Computed values

* monoclinic zirconium oxide (space group P21/c, #14), N substituting for O, charge +2, spin 1/2, on the O site with 3 Zr at a mean 2.09 Å, about C1 symmetry, nucleus: Zr with 6 O at 2.06 to 2.27 Å and 1 N at 2.26 Å, 2.26 Å from the atom with the most spin: PBEsol on HSE06 geometries (remark: the isotropic part is numerically unsure by about 3 MHz; the isotropic part lacks core polarization) isotropic ⁹¹Zr hyperfine coupling a 7.14 MHz
* monoclinic HfZrO4 (hafnium zirconate) (space group Pc, #7), N interstitial, polar orthorhombic phase, Hf and Zr in alternate (001) planes, charge 0, spin 1/2, about C1 symmetry, nucleus: Zr with 7 O at 2.02 to 2.25 Å and 1 N at 2.89 Å, 2.89 Å from the atom with the most spin: DD-PBE0 on HSE06 geometries (remark: the isotropic part is numerically unsure by about 3 MHz; the isotropic part lacks core polarization) isotropic ⁹¹Zr hyperfine coupling a -6.30 MHz